surface reaction CH3CH(CH3)O_ads → CH3C(CH3)O_ads + H_ads on single-crystal Ru(0001) by harmonic transition-state theory on rev-vdW-DF2 (remark: this method missed its lab check on barriers) => log10 k_fwd (s⁻¹) at 200 °C 6.4, log10 k_fwd (s⁻¹) at 300 °C 7.6, log10 k_fwd (s⁻¹) at 400 °C 8.4, log₁₀(k_−1/s⁻¹), reverse step, per site with θ = 1 for each reacting adsorbate, T = 300 °C 7.4
NH3* → NH2* + H* on Mo(110) precovered with 5.3 Cl/nm², lateral cell area: 1.12 nm² by harmonic transition-state theory on rev-vdW-DF2 (remark: this method missed its lab check on clean surfaces' barriers; the layer rearranges into a higher form than its reference, and a lower one may exist) => log10 k_fwd (s⁻¹) at 200 °C 4.0, log10 k_fwd (s⁻¹) at 300 °C 5.5, log10 k_fwd (s⁻¹) at 400 °C 6.5, log₁₀(k_−1/s⁻¹), reverse step, per site with θ = 1 for each reacting adsorbate, T = 300 °C 0.3